crystal  space group  method  remark  result
orthorhombic La$_{2}$SeSF$_{2}$  Imm2  DFT-r2SCAN  -  highest zone-center phonon frequency of the computed cell 353.7 cm⁻¹; formation energy referenced to the P-6m2 phases of LaSF and LaSeF 6.563 meV/atom
WF3  C2/m  rVV10  -  highest zone-center phonon frequency of the computed cell 566.1 cm⁻¹
monoclinic ordered PbSe$_{0.75}$Te$_{0.25}$  C2/m  PET-MAD-S 1.6 (machine-learned potential)  -  highest zone-center phonon frequency of the computed cell 129.6 cm⁻¹
monoclinic InBiTe$_{2}$ (indium bismuth telluride)  C2/m  DFT (LDA)  -  highest zone-center phonon frequency of the computed cell 163.9 cm⁻¹
chalcopyrite CdGeAs2  I-42d  PET-OMAD-S (machine-learned potential)  -  highest zone-center phonon frequency of the computed cell 256.1 cm⁻¹
orthorhombic InTe (indium telluride)  Pnnm  PET-MAD-S 1.6 (machine-learned potential)  doubtful: it relaxed to a cell whose proportions differ from the given one's by over 8%  highest zone-center phonon frequency of the computed cell 198.8 cm⁻¹
monoclinic ordered Sr$_{0.75}$Ca$_{0.25}$O$_{2}$  P2  DFT-HSE06  -  highest zone-center phonon frequency of the computed cell 949.4 cm⁻¹; formation energy referenced to the C2/c phases of SrO$_{2}$ and CaO$_{2}$ 10.64 meV/atom
Ag2ZnSnS4  I-4  DFT-HSE06  -  highest zone-center phonon frequency of the computed cell 346.4 cm⁻¹
tetragonal LaSi$_{2}$Sb  P4/mmm  PET-OMat-S (machine-learned potential)  -  highest zone-center phonon frequency of the computed cell 217.9 cm⁻¹
In4Ga2NPSb4  Pmm2  PET-OMat-S (machine-learned potential)  -  highest zone-center phonon frequency of the computed cell 455.1 cm⁻¹
orthorhombic intermetallic CaAuIn$_{2}$  Cmcm  MACE-MPA-0 (machine-learned potential)  -  highest zone-center phonon frequency of the computed cell 149.2 cm⁻¹
tetragonal SrCaAuSb (strontium calcium gold antimonide)  I-4m2  DFT-r2SCAN  -  highest zone-center phonon frequency of the computed cell 191.8 cm⁻¹; formation energy referenced to the Fm-3m phases of Sr$_{2}$AuSb and Ca$_{2}$AuSb 14.92 meV/atom